Calculated properties

amorphous ternary oxide containing indium and zinc in a mole ratio of 1 to 3, 54 Zn atoms, melt-quench model no. 6, without defects
functional: r²SCAN
remark: not checked against measurements; a learned potential made the glass
standard deviation of per-atom Zn 1s binding-energy shifts in the initial-state approximation: 0.30 eV
lowest initial-state Zn 1s BE shift relative to the site average: -0.53 eV
max. initial-state Zn 1s BE shift (vs. the mean of these Zn atoms): 0.94 eV